Compound & Space group & Functional & Unit-cell parameter a [Å] & Lattice parameter c [Å] & Density [g/cm³] & avg. NN distance r$_{NN}$ [Å] & Separation of the closest pair of atoms [Å] \\
\hline
ScInN2 & P4/mmm & DFT (PBEsol) & 3.217 & 4.602 & 6.548 & 2.275 & 2.275 \\